We ran MS0 on a film, in (100) orientation, of TaTiSi (about 11 Å thick, orientation given in the ordered crystal's axes, with hafnium in place of the outermost titanium) and found that its electron work function is 4.01 eV.

When a neutral La vacancy (next to 8 Cu and 4 Pd) in La2PdCu3 (Fmmm) (36-atom cell, from the pure elements) is calculated with DFT-r2SCAN, the formation enthalpy is 3.77 eV.

We ran OFR2 on neutral $\mathrm{v_{P}}$ (site 3 of 4) in Zr$_3$HfP$_4$ (P3m1) (32-atom cell, μ$_i$ = μ$_i$(pure element)) (remark: doubtful: it includes the strain energy of another functional's geometry) and found that its formation enthalpy is 4.10 eV.

When $\mathrm{Pd_{Ir}}$ (site 3 of 4) in Ir$_9$ZrHf$_2$ (P4/mmm) (11.1% Pd doping) is calculated with HSE12+SOC, the average DOS within approximately ±0.4 eV of the Fermi level is 0.401 states/eV per atom.

When Cu substituting for Cd in CdGe2O5 (P-1) (1 in 4) is calculated with DFT (LDA) (remark: doubtful: it includes the strain energy of another functional's geometry), the substitutional energy is 2.18 eV.

When the V$_2$CGe(11$\bar{2}$0) surface (R3m) (7.4 Å slab) is calculated with DFT-HSE06 (remark: doubtful: it includes the strain energy of another functional's geometry), the surface energy is 2.27 J/m^2.

We ran MS-PBEl on the (11-20) surface of CdBiSb (P3m1) (12.8 Å film) and found that its calculated band gap is 0.00 eV.

We ran DFT (LDA) on neutral $\mathrm{v_{Se}}$ (next to 3 In) in a sheet of InSe$_2$ (calculated in a cell of 24 atoms) and found that its total spin magnetic moment of the cell is 0.000 μB and its largest single-site spin moment (m$_{max}$) is 0.000 μB.